Calculated properties

GGA-PBEsol run on non-polar orthorhombic (Pbcn) HfO2 with Ca on 3.12% of the cation sites and Nb on 6.25% of the cation sites, stress-free, one quasi-random Hf29Nb2CaO64 cell (remark: not checked against measurements) finished: energy relative to the polar Pca21 phase = 60.1 meV per formula unit
LAK on r2SCAN geometries run on a-InGaZnO (In:Ga:Zn = 1:1:4), H atom (of a hydroxyl; nearest O at 0.965 and 2.67 Å; its O has Zn at 2.05 Å (which has 4 O), Zn at 2.12 Å (5 O), Zn at 2.13 Å (5 O)) at interstitial H (charge -1; as a hydroxyl; nearest metals Zn at 2.5 Å, Zn at 2.5 Å, In at 2.7 Å, Zn at 2.7 Å and Zn at 2.8 Å) (remark: such values missed their lab check, which had only other elements; a learned potential made the glass; metals trap two of the electrons, and in HSE06 such forms are almost never as stable as charge +1; includes a lasting rearrangement of the glass) finished: quadrupole coupling C_Q of ²H = 0.306 MHz, field-gradient asymmetry η = 0.03
r2SCAN+rVV10 run on bare Co(0001) slab, Cl atom (bonded to 3 Co of the surface) of reacted WOCl4 (split into Cl3OW (on Co) and Cl (on Co)), θ = 1.19 nm⁻² (remark: other products may be lower) finished: shortest bond length Cl-Co (to the surface) = 2.31 Å, longest bond length Cl-Co (to the surface) = 2.36 Å, height above the adsorbate-free surface's top heavy atom = 1.9 Å
PBEsol on HSE06 geometries run on α-Al2O3, carbon-magnesium pair (C_Al–Mg_Al), charge +3, spin 3/2, about C1 symmetry, nucleus: O with 4 Al at 1.88 to 2.07 Å, 4.59 Å from the atom with the most spin (remark: the ground state is unsure) finished: isotropic ¹⁷O hyperfine coupling a = -7.14 MHz, axial ¹⁷O hyperfine coupling b (A∥ = a + 2b) = -13.5 MHz, quadrupole coupling eQVzz/h of ¹⁷O = -2.44 MHz, net spin on the atom (in its Voronoi cell) = 0.251 electrons
r2SCAN molecular dynamics run on rearranged form of α-cristobalite SiO2(101) with NH2, recoil ejection of Si(NH2) from the surface, kick along the outward normal to the group Si(NH2) as a whole, which has 3 Si-O bonds to the surface and whose Si lies 2.35 Å below the highest atom, 1.63 nm² cell at 0 K, one trajectory after a recoil of 25.7 eV finished: greatest force pulling the Si(NH2) back = 12.17 eV/Å, rise of the Si(NH2) at the greatest force = 1.02 Å, angle of its flight from the normal (as the Si(NH2) comes clear) = 26 degrees, kinetic energy of its lateral motion (as the Si(NH2) comes clear) = 0.84 eV, kinetic energy of its rotation and vibration (as the Si(NH2) comes clear) = 1.29 eV, kinetic energy of the slab (as the Si(NH2) comes clear) = 1.42 eV
r²SCAN run on diffusion of the Si self-interstitial along the coincidence interface of tetragonal WSi2(110) with Ti-terminated TiN(111), matched at 4:9 surface cells, rotated by 0.2°, TiN strained by 1.2% and 0.4% (remark: this method missed its lab check; an idealized interface) finished: segregation energy from the same defect in bulk WSi2 (negative if bound) = -2.45 eV
r2SCAN with HSE06 band edges run on MgZnO2 (#26), palladium replacing magnesium (Pd_Mg), chemically ordered alloy (remark: a further charge may be stable) finished: highest stable charge = 2 e, lowest stable charge = -1 e
RPBE run on an N dangling bond (backed by three Ga) near the interface of HfO2 on GaN(0001), 1.1 Å into the GaN from interface 2, the N face, (000-1), of GaN against HfO2, total charge 0, reaction: N-H + H′2 → N-H′ + HH′ (remark: one path at one site in one model; the path dips below its start; not checked against measurements) finished: reaction energy (final less initial state) = -1.00 eV
harmonic transition-state theory on RPBE//rev-vdW-DF2 run on reaction Cu(P(CH3)3)(acac)* → Cu(CH3C(O)CHC(CH2)O)(P(CH3)3)* + H* on Al-terminated θ-CuAl2(001) precovered with 1.6 acac per nm², 1.83 nm² cell, acac: acetylacetonate (remark: the surface itself rearranges; an adsorbed state may be short-lived; it may split as it lands; may be too fast, as any rise to the separated fragments isn't counted) finished: log10 of the forward rate constant in s⁻¹ (200 °C) = -3.4, log10 of the forward rate constant in s⁻¹ (300 °C) = -0.5, log10 of the forward rate constant in s⁻¹ (400 °C) = 1.5
r2SCAN+rVV10 on rev-vdW-DF2 geometries run on bare tetragonal SrTiO3(001), TiO2-ended, ordered monolayer of the sulfonic acid C18H38O3S (R-SO3H → RSO3* + H*, R = octadecyl, H* on a surface anion), 3-molecule cell, 4.95 molecules/nm² (remark: this kind of calculation missed its lab check; such changes were mostly too negative) finished: change in work function on coating (the step in the vacuum level, with no band bending) = -0.28 eV
RPBE run on single Al adatom at an A-type step on Al(111) with Zn in every other edge site (remark: the same calculation in r2SCAN+rVV10 missed its lab check on metal adatoms; the adatom is metastable, as it's lower once it enters or rearranges the surface; the added element's arrangement is assumed) finished: adsorption energy at the step's foot, from the free atom (negative if bound) = -3.046 eV
r²SCAN run on TaN (#189), cobalt diffusion via vacancies, on the Ta sublattice, in a pair with one Ta vacancy (remark: not checked against measurements; a lower path may be missing; activation energies built on it missed their lab check) finished: migration barrier (along [001]) = 3.51 eV, top of the highest hop in which the guest moves (above the lowest guest-vacancy pair) = 1.01 eV
rev-vdW-DF2//r2SCAN+rVV10 run on amorphous Si2N2O surface with 1.7 NH2/nm², 3.4 OH/nm² and 3.4 NH/nm², etch step (*N)(*O)2Si(OH) + H2O(g) + H2O(g) → (*N)(*O)Si(OH)2 + *OH + H2O(g) (H2O breaking the Si-O back bond, with a second H2O as the proton's relay), Si site with initial Si-O bond lengths of 1.62, 1.63 and 1.63 Å and Si-N of 1.71 Å, cleavage of the 1.63 Å bond, 1.18 nm² surface cell (remark: not checked against measurements; its edge-sharing tetrahedra may be unusually reactive; one patch of a glass that a learned potential made; one site of one small amorphous model; the surface is metastable, as it has a lower form) finished: reaction energy (from the separated reactants to the separated products) = 0.09 eV, reaction energy (from the separated reactants to the adsorbed products, before desorption) = -0.94 eV
r²SCAN run on In2O3 in the amorphous phase, O atom (bonded to 4 In; 3.39 Å from the defect) at an O vacancy holding one H (charge +1; as H on metal; the missing O was bonded to 3 In; nearest metals In at 2.1 Å, In at 2.2 Å, In at 2.3 Å, In at 3.1 Å and In at 3.2 Å) (remark: not checked against measurements; a learned potential made the glass; without the cell's charged background, about 0.2 eV higher per unit of positive charge; with the core hole its sign may differ) finished: initial-state O 1s binding-energy shift (relative to its element's mean in the defect-free film) = 0.23 eV, initial-state O 1s binding-energy shift (relative to the same atom without the defect) = 0.02 eV
HSE06+rVV10 on r2SCAN+rVV10 geometries run on isolated Nb atom on a suspended pristine 1T-PtS2 monolayer (remark: not checked against measurements; a trap on the path costs more to leave) finished: barrier to pass through the sheet from where it lands = 1.99 eV
HISS + transition-state theory with a kT/h prefactor run on a Si dangling bond (backed by three Si) near the interface of HfSiO4 on Si(001), 0.6 Å into the Si from interface 1, the upper (001) face of Si against HfSiO4, total charge 0, reaction: Si-H → H in one of that atom's back bonds (remark: one path at one site in one model; the same calculation in HSE06 missed its lab check) finished: log10 of the zero-point-corrected forward rate per second (at 125 °C) = -10.8, log10 of the zero-point-corrected forward rate per second (at 400 °C) = -0.9, log10 of the zero-point-corrected reverse rate per second (at 125 °C) = 10.9, log10 of the zero-point-corrected reverse rate per second (at 400 °C) = 11.9
ωB97M-V/SMD//B3LYP-D4 with no outer waters run on aqueous [MoO(C3H2O4)(H2O)3], distorted octahedral, singlet, ligand bound by 2 carboxyl O; ligand, in any protonation state: malonate finished: HOMO energy = -7.773 eV, LUMO energy (may be a diffuse state) = 0.564 eV, continuum solvation energy = -271.2 kJ/mol, dipole moment = 21.59 D
r²SCAN run on amorphous gallium-zinc oxide (1:5 Ga:Zn), O atom (bonded to 1 Ga and 3 Zn at 1.89 to 2.17 Å), pristine structure from quench run 7 (remark: such values missed their lab check; a learned potential made the glass) finished: quadrupole coupling C_Q of ¹⁷O = -2.55 MHz, field-gradient asymmetry η = 0.78
rev-vdW-DF2 run on SiBr3* dissociation into SiBr2* + Br* on ScSi(010) (Sc/Si termination, c < a < b setting) (remark: not checked against measurements) finished: reaction energy (each species adsorbed separately) = -1.36 eV
HSE run on interstitial H near the interface of Al2O3 on In0.5Ga0.5As(110), 8.0 Å into the In0.5Ga0.5As from interface 2, the lower (110) face of In0.5Ga0.5As against Al2O3, bonded to 1 As at charge +1, bonded to 1 Ga at charge -1 (remark: one site in one model; its depth differs with its charge) finished: net spin moment (charge state -1) = 0.00 μB, length of the H atom's shortest bond, to Ga (charge state -1) = 1.646 Å, intrinsic atomic orbital (IAO) charge of the H atom (charge state -1) = -0.18 e
TASK run on a regular Si-Si bond with added 2 H near the interface of SiO2 on relaxed Si0.5Ge0.5(001), 0.7 Å into the Si0.5Ge0.5 from interface 2 (remark: one site in one model; shallow levels aren't counted) finished: stable charge across the gap of Si0.5Ge0.5 = 0.00 e
r²SCAN run on wurtzite AlN (#186), boron-sulfur pair (B_Al–S_N), charge -1, Cs symmetry, atom: the defect's B, with 3 N and 2 Al as neighbours finished: single-atom (Einstein) wavenumber (stiffest axis, with all other atoms held) = 684 cm-1, single-atom (Einstein) wavenumber (middle axis, with all other atoms held) = 594 cm-1, single-atom (Einstein) wavenumber (softest axis, with all other atoms held) = 556 cm-1, single-atom (Einstein) wavenumber (stiffest axis, with all other atoms held, 72-site cell, one k-point) = 686 cm-1
r2SCAN+rVV10 run on bare (010) facet of β-phase Ga2O3, band of the umbrella of CH3 bonded to N (mixed with the antisymmetric deformation of CH3 bonded to Si; 2 modes per cell) at the reacting site after the step SiMe3(NMe2) → SiMe3* + NMe2*, A_cell = 1.4 nm² (remark: the product may have lower forms) finished: share of the named motion in the band = 69 %
r2SCAN on r2SCAN+rVV10 geometries run on Al2SiO5 glass, reaction Al-O + NH3 → Al-NH2 + H-O of one molecule with one Al-O bond, one representative bond, d(Al–O) = 1.8 Å, forming ∠Al–O–Al = 123° and 127°, attacked Al bound to 4 O, leaving O to 3 Al (remark: not checked against measurements; a learned potential made the glass; other bonds change too; the search is unsure in glasses with a metal) finished: energy of the molecule beside the bond before it reacts (relative to the free gas and the empty glass) = 2.29 eV
r2SCAN+rVV10 on rescaled rev-vdW-DF2 geometries run on one Zr-for-Al substitution 5.4 Å deep in Al3Ti(110) with Al termination (remark: the same calculation in rev-vdW-DF2 missed its lab check on pure metals) finished: substitution energy (Zr taken from solid Zr, Al returned to solid Al) = 1.36 eV
harmonic transition-state theory on rev-vdW-DF2 run on H2O2* dissociation to OOH* and H* on the Ir(111) surface at a Cp precoverage of 1.9 nm⁻², lateral cell area: 1.61 nm² (remark: this method missed its lab check on clean surfaces' barriers; an adsorbed state may be short-lived; the layer has a lower arrangement that the search missed) finished: log10 of the backward rate constant in s⁻¹ (300 °C, per site at unit coverages) = 7.0
HSE06 on r2SCAN geometries run on a-InGaZnO (In:Ga:Zn = 3:2:1), O atom (bonded to 2 In and 1 Ga; to 2 In and 2 Ga without the defect; 3.47 Å from the defect) at an O vacancy (charge +2; the missing O was bonded to 1 In, 2 Ga and 1 Zn; nearest metals In at 2.3 Å, Zn at 2.4 Å, Ga at 2.6 Å, Ga at 2.7 Å and Ga at 3.1 Å) (remark: such values missed their lab check; a learned potential made the glass) finished: quadrupole coupling C_Q of ¹⁷O = 4.54 MHz
PBEsol ΔSCF on r2SCAN+rVV10 geometries run on bare TiN(100), C atom (in CH3; bonded to 3 H, and to Ti of the surface) of the adsorbed product of the step AlMe3 → AlMe2* + Me*, coverage 0.86 per nm² (remark: its lab check passed, but had no case like this; the program warned about the relaxation's electronic state; the product may have lower forms) finished: core-level C 1s binding energy (from the Fermi level, calibrated to one measured line) = 283.06 eV
ωB97X-D3(BJ) run on gas-phase addition reaction of RuOF4 with HI giving Ru(OH)F4I (remark: spin-contaminated) finished: activation entropy at 298 K and 1 bar (from separated reactants, singlet path) = -136.9 J/(mol K), zero-point contribution to the activation enthalpy (from separated reactants, singlet path) = -3.3 kJ/mol
r²SCAN run on a-InGaZnO (In:Ga:Zn = 2:1:2), Ga atom (bonded to 4 O; 2.93 Å from the defect) at an O vacancy holding two H (charge +2; as one H on metal and a hydroxyl; the missing O was bonded to 1 In, 1 Ga and 1 Zn; nearest metals Ga at 1.7 Å, In at 2.3 Å, Zn at 2.4 Å, In at 3.3 Å and Zn at 3.4 Å) (remark: not checked against measurements; a learned potential made the glass; without the cell's charged background, about 0.2 eV higher per unit of positive charge; with the core hole its sign may differ) finished: initial-state Ga 1s binding-energy shift (relative to its element's mean in the defect-free film) = -0.06 eV, initial-state Ga 1s binding-energy shift (relative to the same atom without the defect) = 0.14 eV
HISS run on S vacancy plus F close to the interface between amorphous HfO2 and a MoS2 monolayer, 1.5 Å inside the MoS2 monolayer, measured from interface 1 (remark: one site in one model; one charge is only metastable; the same calculation in HSE06 missed its lab check) finished: transition level above valence band of monolayer MoS2 (-1/-2) = 2.25 eV
r²SCAN run on N on Si's site near the interface of pseudomorphic Si0.75Ge0.25 on Si(001), 2.4 Å into Si from interface 1, 4-fold Si-coordinated site (remark: one site in one model; shallow levels aren't counted) finished: stable charge with the Fermi level at the VBM of Si0.75Ge0.25 = 0.00 e, stable charge with the Fermi level at the CBM of Si0.75Ge0.25 = -1 e